First-principles data

Mo2Ga2C [P6_3/mmc], at 600 kelvin / r²SCAN / phonon frequency below which 50% of the heat is carried 79 cm⁻¹ / phonon frequency below which 90% of the heat is carried 215 cm⁻¹
TiNiSi-type MnCoSi, at 300 kelvin / r²SCAN / phonon frequency below which 50% of the heat is carried 94 cm⁻¹ / phonon frequency below which 90% of the heat is carried 179 cm⁻¹
SiSeS [Ima2], at 300 kelvin / r2SCAN+rVV10 / phonon frequency below which 50% of the heat is carried 58 cm⁻¹ / phonon frequency below which 90% of the heat is carried 236 cm⁻¹
Sr4Cu2O7 [P2_1/c], at 600 kelvin / r²SCAN / phonon frequency below which 50% of the heat is carried 62 cm⁻¹ / phonon frequency below which 90% of the heat is carried 162 cm⁻¹